DFT results

The O atom (of those within 4 Å) whose 1s level changes most at interstitial H (charge -1) in amorphous InGaZnO4 (cooled at 3 K/ps) was studied in r2SCAN ΔSCF (remark: not checked against measurements; a learned potential made the glass; most sites include a lasting rearrangement of the glass; most sites probably have a lower form), where its scatter (1σ) of the core-level O 1s binding-energy shift (over 31 sites) equals 0.40 eV.